{"formula": "unpassivated silicon (100) in the p(2×2) tilted-dimer structure", "case": "surface Si atom (bonded to 3 Si, and to N of the adsorbate; 0.5 Å below the adsorbate-free surface's top heavy atom) beside intact adsorbed NH3, surface coverage 0.85 nm⁻²", "xc": "HSE06 ΔSCF on r2SCAN+rVV10 geometries", "Si 2p3/2 core-electron binding energy (CEBE) from the adsorbate-free substrate's vacuum level on a scale anchored to one measured line [eV]": 105.13, "Si 2p3/2 core-level shift with respect to the substrate line [eV]": 0.84}
{"formula": "OH-terminated α-quartz SiO2(0001) with 9.7 OH nm⁻² as geminal silanols", "case": "surface Si atom (bonded to 3 O, and to O of the adsorbate; 1.0 Å below the adsorbate-free surface's top heavy atom) beside reacted HCHO (turned into CH3O2 (with OH from the slab, on Si)), surface coverage 0.70 nm⁻²", "xc": "PBEsol ΔSCF on r2SCAN+rVV10 geometries", "remark": "its lab check passed, but had no case like this; other products may be lower", "Si 2p3/2 core-electron binding energy (CEBE) from the adsorbate-free substrate's vacuum level on a scale anchored to one measured line [eV]": 108.41, "Si 2p3/2 core-level shift with respect to the substrate line [eV]": -0.03}